DFT results

DFT-r2SCAN predicts that a Cu8Sn(110) slab (I4/mmm) (11.0 Å film) has an average nearest-neighbor distance of 2.512 angstrom, a film thickness t from the outermost nuclear positions of 9.212 angstrom and a minimum distance between any two atoms of 2.474 angstrom.
DFT-r2SCAN predicts that a Mo5Al3(001) slab (I4/mcm) (4.4 Å film) has an average nearest-neighbor distance of 2.531 angstrom, a film thickness t from the outermost nuclear positions of 3.059 angstrom and a minimum distance between any two atoms of 2.364 angstrom.
DFT-PBEsol gives a Rh2Ni3(10-11) slab (R-3m) (8.9 Å film) an average nearest-neighbor distance of 2.449 angstrom, a film thickness t from the outermost nuclear positions of 8.267 angstrom and a minimum distance between any two atoms of 2.368 angstrom.
DFT-r2SCAN predicts that a NiGaF6(10-10) slab (R-3) (5.6 Å film) has an average nearest-neighbor distance of 1.775 angstrom, a film thickness t from the outermost nuclear positions of 6.390 angstrom and a minimum distance between any two atoms of 1.704 angstrom.
DFT-PBEsol gives a slab model of the (010) surface of ordered CaGa1.5Al0.5 (about 9 Å thick (on the ordered crystal's own axes), with In for the outermost Al) an average nearest-neighbor distance of 2.789 angstrom, a geometric thickness (center to center of the outermost atoms) of 7.349 angstrom and a nearest-neighbour separation between a substitutional atom and the host film of 2.759 angstrom.
DFT-r2SCAN gives a ScPd4Au(100) slab (Cmmm) (6.0 Å film) an average nearest-neighbor distance of 2.750 angstrom, a film thickness t from the outermost nuclear positions of 4.061 angstrom and a minimum distance between any two atoms of 2.717 angstrom.
DFT-PBEsol predicts that a CrRu5(010) slab (Cm) (5.3 Å film) has an average nearest-neighbor distance of 2.442 angstrom, a film thickness t from the outermost nuclear positions of 3.818 angstrom and a minimum distance between any two atoms of 2.336 angstrom.
DFT-PBEsol predicts that a slab model of the (100) surface of Ta3WMo2 (about 9 Å thick (on the ordered crystal's own axes), with Ru for the outermost Mo) has an average nearest-neighbor distance of 2.681 angstrom, a geometric thickness (center to center of the outermost atoms) of 6.933 angstrom and a nearest-neighbour separation between a substitutional atom and the host film of 2.595 angstrom.
DFT-PBEsol predicts that the (100) surface of MgVGe (P4/nmm) (9.5 Å film) has an average nearest-neighbor distance of 2.568 angstrom, a film thickness t from the outermost nuclear positions of 7.745 angstrom and a minimum distance between any two atoms of 2.457 angstrom.
DFT-r2SCAN gives a Mg2Ir3Zn6(100) slab (C2/m) (8.6 Å film) an average nearest-neighbor distance of 2.570 angstrom, a film thickness t from the outermost nuclear positions of 7.765 angstrom and a minimum distance between any two atoms of 2.503 angstrom.
DFT-HSE06 predicts that a NaLiZnO2(100) slab (C2/m) (15.8 Å film) has an average nearest-neighbor distance of 1.980 angstrom, a film thickness t from the outermost nuclear positions of 14.31 angstrom and a minimum distance between any two atoms of 1.896 angstrom.
DFT-r2SCAN gives an AuCu3(100) slab (I4/mmm) (5.6 Å film) an average nearest-neighbor distance of 2.583 angstrom, a film thickness t from the outermost nuclear positions of 3.816 angstrom and a minimum distance between any two atoms of 2.564 angstrom.
DFT-r2SCAN predicts that an Al(001) slab (8.0 Å film) has an average nearest-neighbor distance of 2.821 angstrom, a film thickness t from the outermost nuclear positions of 6.025 angstrom and a minimum distance between any two atoms of 2.821 angstrom.
DFT-r2SCAN predicts that a Ti4Pd(101) slab (I4/mmm) (9.1 Å film) has an average nearest-neighbor distance of 2.686 angstrom, a film thickness t from the outermost nuclear positions of 8.120 angstrom and a minimum distance between any two atoms of 2.634 angstrom.
DFT-HSE06 predicts that an ordered AlP0.6As0.4(010) slab (Cm) (5.9 Å film) has an average nearest-neighbor distance of 2.361 angstrom, a film thickness t from the outermost nuclear positions of 4.448 angstrom and a minimum distance between any two atoms of 2.317 angstrom.
r2SCAN+D3(BJ) gives a 2D form of YInSe3 (R3m) (3 layers) an average nearest-neighbor distance of 2.641 angstrom, a geometric thickness (center to center of the outermost atoms) of 26.31 angstrom and a mean interlayer d-spacing of 9.781 angstrom.
DFT-r2SCAN gives the (10-10) surface of AgMnSe2 (P-3m1) (9.8 Å film) an average nearest-neighbor distance of 2.627 angstrom, a film thickness t from the outermost nuclear positions of 8.866 angstrom and a minimum distance between any two atoms of 2.541 angstrom.
DFT-HSE06 predicts that a Cd2ZnSeTe2(010) slab (Cm) (8.8 Å film) has an average nearest-neighbor distance of 2.571 angstrom, a film thickness t from the outermost nuclear positions of 7.280 angstrom and a minimum distance between any two atoms of 2.397 angstrom.
DFT-PBEsol predicts that a slab model of the (010) surface of KCNS (about 13 Å thick, with Te for the outermost S) has an average nearest-neighbor distance of 1.733 angstrom, a geometric thickness (center to center of the outermost atoms) of 12.96 angstrom and a nearest-neighbour separation between a substitutional atom and the host film of 2.002 angstrom.
DFT-HSE06 predicts that a Sr2SiO4(110) slab (P2_1/m) (7.7 Å film) has an average nearest-neighbor distance of 1.870 angstrom, a film thickness t from the outermost nuclear positions of 7.301 angstrom and a minimum distance between any two atoms of 1.616 angstrom.
DFT-r2SCAN gives a Ni2ZnAl2(0001) slab (P-3m1) (4.9 Å film) an average nearest-neighbor distance of 2.405 angstrom, a film thickness t from the outermost nuclear positions of 3.188 angstrom and a minimum distance between any two atoms of 2.395 angstrom.
DFT-HSE06 predicts that a CuBSSe(010) slab (Cc) (14.4 Å film) has an average nearest-neighbor distance of 2.048 angstrom, a film thickness t from the outermost nuclear positions of 13.93 angstrom and a minimum distance between any two atoms of 1.870 angstrom.
DFT-r2SCAN predicts that a Ta2Nb5(110) slab (I4/mmm) (4.6 Å film) has an average nearest-neighbor distance of 2.678 angstrom, a film thickness t from the outermost nuclear positions of 2.234 angstrom and a minimum distance between any two atoms of 2.659 angstrom.
DFT-r2SCAN predicts that the (100) surface of Zr2PtSi2Ge (Pmn21) (8.1 Å film) has an average nearest-neighbor distance of 2.540 angstrom, a film thickness t from the outermost nuclear positions of 6.340 angstrom and a minimum distance between any two atoms of 2.360 angstrom.